We ran LAK on r2SCAN+rVV10 geometries on W-site-doped 2H-WSe2 (P63/mmc) with an atomic ratio Hf/(W + Hf) of 4.17% (6.7×10²⁰ cm⁻³) (bulk layered crystal, periodic array of neutral dopants, at the undoped r2SCAN+rVV10 lattice, no spin-orbit coupling) (remark: not checked against measurements; the sampled k-points may miss some valleys) and found that its depth of the Fermi level below the VBM (pristine host, same hole density, compensating jellium) is 0.406 eV.
When Li-doped ZnTe (F-43m, 5.6×10²⁰ cm⁻³, 3.12% of Zn sites substituted) (periodic array of neutral dopants, at the undoped r2SCAN+rVV10 lattice, no spin-orbit coupling) is calculated with LAK on r2SCAN geometries (remark: not checked against measurements), the depth of the Fermi level below the VBM (pristine host, same hole density, compensating jellium) is 0.161 eV.
We ran HSE06 on r2SCAN geometries on BP (space group F-43m) doped with Si to 1.3×10²¹ cm⁻³ (3.12% substitution of P) (periodic array of neutral dopants, at the undoped r2SCAN lattice, no spin-orbit coupling) (remark: not checked against measurements) and found that its Fermi level penetration into the valence band (rigid bands of the pure host, same hole density) is 0.357 eV and its N(EF) of the undoped host with rigid bands at the same hole concentration is 5.8e+21 per eV per cm³.
We ran r2SCAN on r2SCAN+rVV10 geometries on Se-site-doped 2H-MoSe2 (P63/mmc) with an atomic ratio Sb/(Se + Sb) of 1% (3.2×10²⁰ cm⁻³) (bulk layered crystal, periodic array of neutral dopants, at the undoped r2SCAN+rVV10 lattice, no spin-orbit coupling) (remark: not checked against measurements) and found that its depth of the Fermi level below the VBM (pristine host, same hole density, compensating jellium) is 0.179 eV.
When beryllium-doped cubic BN (space group F-43m), 1.56% B-site substitution, 1.3×10²¹ cm⁻³ (periodic array of neutral dopants, at the undoped r2SCAN lattice, no spin-orbit coupling) is calculated with r2SCAN meta-GGA (remark: not checked against measurements), the Fermi level position below the valence band maximum is 0.184 eV and the Fermi level position below the conduction band minimum is 5.135 eV.
When γ-InSe (R3m) with Cd on 3.12% of the In sites (5.3×10²⁰ cm⁻³) (bulk layered crystal, periodic array of neutral dopants, site beside 3 Se and 1 In (in its layer's lower half, along z), at the undoped r2SCAN+rVV10 lattice, site symmetry 3m, no spin-orbit coupling) is calculated with r2SCAN on r2SCAN+rVV10 geometries (remark: not checked against measurements; another form is close in energy, and other methods may prefer it), the Fermi level position below the valence band maximum is 0.291 eV and the Fermi level position below the conduction band minimum is 1.082 eV.
We ran r2SCAN meta-GGA on SiGe (space group F-43m) doped with Zn to 1.5×10²¹ cm⁻³ (6.25% substitution of Si) (ordered alloy, periodic array of neutral dopants, at the undoped r2SCAN lattice, no spin-orbit coupling) (remark: not checked against measurements) and found that its depth of the Fermi level below the VBM (pristine host, same hole density, compensating jellium) is 0.668 eV.
When Zn-doped GaSb (F-43m, 2.7×10²⁰ cm⁻³, 1.56% of Ga sites substituted) (periodic array of neutral dopants, at the undoped r2SCAN+rVV10 lattice, no spin-orbit coupling) is calculated with TASK on r2SCAN geometries (remark: not checked against measurements), the depth of the Fermi level below the VBM (pristine host, same hole density, compensating jellium) is 0.175 eV.